Computed values

As measured, La2(CN2)3 (phase not stated) has a formation enthalpy of -229 kcal/mol, or -0.903 eV/atom (298 K).
Task: estimate the DFT (r2SCAN) result for La2(CN2)3 (C2/m).
Answer: formation energy per atom -0.9 eV atom⁻¹

Task: estimate the DFT-PBEsol result for ScTi2Sn (Cmcm).
Answer: formation energy per atom -0.4 eV atom⁻¹

Q: What does DFT (r2SCAN) give for PbSn(BO3)2 (R-3)?
A: The formation energy per atom is -2.1 eV atom⁻¹.

As measured, CdCO3 (R-3c) has a formation enthalpy of -754 kJ/mol (trigonal).
Q: What does r²SCAN+rVV10 give for otavite (CdCO3) (R-3c)?
A: The formation energy per atom is -1.5 eV atom⁻¹.

Q: What does HSEsol give for Mg8Hg16Cd7ZnS32 (I-42m)?
A: The formation energy per atom is -0.7 eV atom⁻¹.

Task: estimate the DFT (r2SCAN) result for AuSbS (Pnma).
Answer: formation energy per atom 0.0 eV atom⁻¹

Task: estimate the DFT (r2SCAN) result for La2RuZn (P2_1/m).
Answer: formation energy per atom -0.3 eV atom⁻¹

Q: What does DFT (r2SCAN) give for PrMgSn (Pnma)?
A: The formation energy per atom is -0.7 eV atom⁻¹.

Q: What does DFT (r2SCAN) give for MgIn3Ru4O16 (P2)?
A: The formation energy per atom is -1.4 eV atom⁻¹.

Q: What does DFT (r2SCAN) give for Cd24Zn7VO32 (Cm)?
A: The formation energy per atom is -1.3 eV atom⁻¹.

Q: What does hybrid DFT (HSE06) give for CuIn2AsS2 (I-4m2)?
A: The formation energy per atom is -0.5 eV atom⁻¹.

Task: estimate the DFT (r2SCAN) result for Mg16Hf7TcO32 (C2/m).
Answer: formation energy per atom -3.1 eV atom⁻¹

Q: What does DFT (r2SCAN) give for Na3ZrTaSi3O12 (Cc)?
A: The formation energy per atom is -3.0 eV atom⁻¹.

Task: estimate the DFT (r2SCAN) result for MgBC (P-6m2) (spin-paired calculation).
Answer: formation energy per atom 0.0 eV atom⁻¹

Q: What does optB86b-vdW give for CaSn4Te5 (R-3m)?
A: The formation energy per atom is -0.6 eV atom⁻¹.

Task: estimate the DFT (r2SCAN) result for LiBaCa2 (P4mm).
Answer: formation energy per atom 0.0 eV atom⁻¹